Computed values

Task: estimate the HSE result for the Al_Ge defect in orthorhombic Ru₂Ge₃ (site 8d at 0.17 0.07 0.59).
Answer: transition level above valence band (0/-1) 0.00 eV and transition level below conduction band (0/-1) 0.87 eV